DFT results

At the DD-PBE0 on HSE06 geometries level, a substitutional lanthanum impurity at the zirconium site (La<sub>Zr</sub>) in monoclinic ZrO<sub>2</sub> (charge 0, spin 1/2, about C1 symmetry, nucleus: Zr with 7 O at 2.06 to 2.26 Å, 6.83 Å from the atom with the most spin) (remark: a lower, rearranged state exists; the isotropic part lacks core polarization) shows an axial hyperfine parameter b of ⁹¹Zr (defined by A∥ = a + 2b) of -0.32 MHz.
At the r²SCAN on HSE06 geometries level, a missing oxygen atom (v<sub>O</sub>) in ordered Hf<sub>0.5</sub>Zr<sub>0.5</sub>O<sub>2</sub> in Pc (polar orthorhombic phase, Hf and Zr in alternate (001) planes, charge +1, spin 1/2, on the O site with 1 Hf and 2 Zr at a mean 2.11 Å, about C1 symmetry, nucleus: Zr with 6 O at 2.01 to 2.25 Å, 3.94 Å from the atom with the most spin) (remark: the isotropic part lacks core polarization; in a test radical the isotropic part was over 25% off the all-electron value) shows an axial hyperfine parameter b of ⁹¹Zr (defined by A∥ = a + 2b) of -8.29 MHz.
According to r²SCAN on HSE06 geometries, the oxygen–zirconium complex (O<sub>i</sub>–Zr<sub>Si</sub>) in alpha-quartz SiO<sub>2</sub> (charge +2, spin 1, about C1 symmetry, nucleus: Zr with 5 O at 1.89 to 2.36 Å, part of the defect, 3.45 Å from the atom with the most spin) (remark: the isotropic part lacks core polarization; in a test radical the isotropic part was over 25% off the all-electron value) has an axial hyperfine parameter b of ⁹¹Zr (defined by A∥ = a + 2b) of -0.09 MHz.
At the PBEsol on HSE06 geometries level, a missing oxygen atom (v<sub>O</sub>) in zircon (ZrSiO<sub>4</sub>) (charge -1, spin 1/2, about Cs symmetry, nucleus: Zr with 7 O at 2.11 to 2.29 Å, 3.56 Å from the atom with the most spin) (remark: hardly checked against measurements for such a metal; the orbital term is left out, and may be large; the isotropic part lacks core polarization) shows an axial hyperfine parameter b of ⁹¹Zr (defined by A∥ = a + 2b) of 2.47 MHz.
At the r²SCAN on HSE06 geometries level, a substitutional zirconium impurity at the aluminum site (Zr<sub>Al</sub>) in sapphire (Al<sub>2</sub>O<sub>3</sub>) (charge -1, spin 1, about C3 symmetry, nucleus: Zr with 6 O at 2.12 to 2.23 Å, part of the defect and with the most spin) (remark: hardly checked against measurements for such a metal; the orbital term is left out, and may be large; the isotropic part lacks core polarization; in a test radical the isotropic part was over 25% off the all-electron value) shows an axial hyperfine parameter b of ⁹¹Zr (defined by A∥ = a + 2b) of 7.75 MHz.